Computed values

| Formula | Space group | System | Functional | Remark | Substitution energy [eV] |
|---|---|---|---|---|---|
| Zr₆FeSb₂ | P31m | hafnium substituting for zirconium (Hf_Zr) (14-fold site), 1 in 18 | MS-PBEl | doubtful: it includes the strain energy of another functional's geometry | 0.03 |
| α-Ta₂C | - | sodium substituting for tantalum (Na_Ta), 1 in 18 | r²SCAN+SOC | doubtful: it includes the strain energy of another functional's geometry | 4.51 |